Simulation summary

crystal  space group  system  method  CBM depth below vacuum [eV]
MgCdSSe  P3m1  (11-20) surface, 8.3 Å film  HSE06@PBE  3.64